compound & system & theory & remark & result \\
\hline
monoclinic HfO2 (P21/c) with uncompensated O vacancies on 1.56% of O sites & clamping: polar-phase (111) plane at -2% biaxial strain, orientation: lowest in energy for this phase, cell: Hf32O63 & r2SCAN+rVV10 & the monoclinic phase is strongly distorted & effective number of nearest neighbors of Hf 6.3; mean bond distance of Hf to its bonded neighbours 2.108 angstrom; effective number of nearest neighbors of O 3.3; mean bond distance of O to its bonded neighbours 2.112 angstrom \\
tetragonal-phase HfO2 with space group P42/nmc & εxx = εyy = -3% referred to the polar phase's (111) plane, this phase's own lowest-energy orientation & r2SCAN+rVV10 & the tetragonal cell is distorted, and is tetragonal only on average & effective number of nearest neighbors of Hf 6.1; mean bond distance of Hf to its bonded neighbours 2.111 angstrom; effective number of nearest neighbors of O 3.1; mean bond distance of O to its bonded neighbours 2.115 angstrom \\
tetragonal-phase Hf0.5Zr0.5O2 with space group P42/nmc & epitaxial constraint: polar phase (011), biaxial strain -3%, orientation of lowest energy for this phase, 1 SQS, Hf16Zr16O64 & r2SCAN+rVV10 & the tetragonal cell is distorted, and is tetragonal only on average & effective number of nearest neighbors of Hf 6.3; mean bond distance of Hf to its bonded neighbours 2.116 angstrom; effective number of nearest neighbors of Zr 6.5; mean bond distance of Zr to its bonded neighbours 2.133 angstrom; effective number of nearest neighbors of O 3.3; mean bond distance of O to its bonded neighbours 2.127 angstrom \\
perovskite modification of SrHfO3 & epitaxial (001) film, -2% in-plane biaxial strain, P21/m symmetry & r2SCAN+rVV10 & not checked against measurements & effective number of neighbours coordinating hafnium 6; largest hafnium shift from the ideal position 0.00 angstrom; largest oxygen shift from the ideal position 0.47 angstrom \\
rutile TiO2 supercell (8 formula units) with 1 Hf substituting for Ti & space group C2/m, zero stress & r2SCAN+rVV10 & not checked against measurements & effective number of neighbours coordinating hafnium 6; largest hafnium shift from the ideal position 0.00 angstrom; largest oxygen shift from the ideal position 0.11 angstrom \\
nitrogen-doped polar orthorhombic HfO2 (space group Pca2_1), N on 3.12% of anion sites, compensating V_O on 1.56% of O sites & Hf32O61N2 supercell, +2% biaxial strain in the (111) film plane & r2SCAN+rVV10 & - & effective number of nearest neighbors of Hf 6.6; mean bond distance of Hf to its bonded neighbours 2.141 angstrom; effective number of nearest neighbors of O 3.4; mean bond distance of O to its bonded neighbours 2.142 angstrom; effective number of nearest neighbors of N 3.8; mean bond distance of N to its bonded neighbours 2.127 angstrom \\
Ruddlesden-Popper Ca4Hf3O10 & stress-free, space group P21/c & r2SCAN+rVV10 & not checked against measurements; the Ruddlesden-Popper cell can't hold tilts that may lower it & effective number of neighbours coordinating hafnium 6; largest hafnium shift from the ideal position 0.14 angstrom; largest oxygen shift from the ideal position 0.65 angstrom \\
orthorhombic Pbcn Hf0.25Zr0.75O2 & zero stress, one Zr24Hf8O64 special quasirandom structure (SQS) & r2SCAN+rVV10 & - & effective number of nearest neighbors of Hf 5.8; mean bond distance of Hf to its bonded neighbours 2.081 angstrom; effective number of nearest neighbors of Zr 5.8; mean bond distance of Zr to its bonded neighbours 2.096 angstrom; effective number of nearest neighbors of O 2.9; mean bond distance of O to its bonded neighbours 2.092 angstrom \\